DFT results

PBE0-D3(BJ) gives gaseous Si(NMe2)3(Me-amd) (Me-amd: N,N'-dimethylacetamidinato) a shortest Si-N bond in the coordination sphere of the central atom of 1.717 Å, a longest Si–N coordination distance at the Si center of 3.955 Å, an intrinsic atomic orbital charge on the central Si of 1.48 e and a q_Bader(Si), central atom of 3.15 e.